At the r²SCAN level, tetragonal Rb5Cl4I (100) (I4/mmm) (slab thickness = 9.6 Å) shows an E_vac − E_CBM of 1.11 eV.
According to r²SCAN, monoclinic Sr2SnO2S2 (010) (C2/m) (slab thickness = 9.5 Å) has an E_vac − E_CBM of 1.70 eV.
According to r²SCAN, the (10-10) surface of Na3Ba3AsSb2 (P-62m) (14.4 Å film) has an E_vac − E_CBM of 2.02 eV.
At the GGA-PBEsol level, the (010) surface of SbGaS2Te (Cc) (13.9 Å film) shows an E_vac − E_CBM of 4.21 eV.
According to PBEsol+D3(BJ), a 2D sheet of rhombohedral cadmium chloride (CdCl2) (R-3m) (number of layers: 2) has an E_vac − E_CBM of 4.28 eV.
At the r2SCAN+D3(BJ) level, the (100) surface of ScBiO3 (Pnma) (8.8 Å film) shows an E_vac − E_CBM of 3.18 eV.
According to GGA-PBEsol, the (100) surface plane of monoclinic barium copper oxide (Ba2Cu2O3) (C2/m) (slab thickness = 6.5 Å) has an E_vac − E_CBM of 1.77 eV.
According to r2SCAN+D3(BJ), the (11-20) surface of Cd2ZnS2Te (P3m1) (6.2 Å film) has an E_vac − E_CBM of 3.76 eV.
According to HSE12s, monoclinic BaAg2SiS2Te2 (100) (C2) (slab thickness = 17.8 Å) (remark: doubtful: the cells may differ in a second way, such as a distortion that only some of them made, so their differences needn't come from the stated change) has an E_vac − E_CBM of 3.82 eV.
According to LDA, the (010) surface of ZrTiGe2O8 (Cmm2) (9.8 Å film) has an E_vac − E_CBM of 6.21 eV.
According to HSE, the (010) surface of Cu2GeS2Se (Imm2) (5.6 Å film) has an E_vac − E_CBM of 4.46 eV.
At the r²SCAN level, the (001) surface plane of orthorhombic sodium copper zirconium telluride (NaCuZrTe3) (Pnma) (slab thickness = 5.4 Å) shows an E_vac − E_CBM of 4.06 eV.
At the HISS+SOC level, the (010) surface plane of orthorhombic rubidium silver niobium sulfide (Rb2AgNbS4) (Fddd) (slab thickness = 6.8 Å) shows an E_vac − E_CBM of 2.30 eV.
According to GGA-PBEsol, monoclinic CsH2N (010) (P21/m) (slab thickness = 10.4 Å) has an E_vac − E_CBM of 1.17 eV.
According to HSE, vanadium incorporated on the Ti sublattice in a sheet of TiS2I2 (on 1 of 8 sublattice sites) has an E_vac − E_CBM of 4.63 eV.
At the GGA-PBEsol level, tetragonal Hg2SiS4 (101) (I-42m) (slab thickness = 15.1 Å) shows an E_vac − E_CBM of 4.73 eV.